Calculated properties

We ran PBE+U on RbNiVO₄ (rubidium nickel vanadium oxide) [Pnma] and found that its largest spin moment on one atom is 1.770 μB.

When the Fe-Co-Pd-Cu compound Fe₃CoPdCu [P3m1] is calculated with PET-OMat-S (machine-learned potential), the elastic constant C44 is 44.91 GPa, the Poisson's ratio (Hill average) is 0.367, the longitudinal speed of sound in a polycrystal is 5.076 km/s, the transverse speed of sound in a polycrystal is 2.329 km/s and the elastic Debye temperature is 337.9 K.

We ran MVS on dicobalt carbide (Co₂C) [Pnnm] (under uniaxial strain of +1.6% in the [001] direction) and found that its density of states within about 0.2 eV of the Fermi level is 0.940 states/eV per atom.

When a two-dimensional structure of zinc(II) chloride (ZnCl₂) (+0.75% in-plane biaxial strain) is calculated with HSEsol, the calculated band gap is 6.15 eV.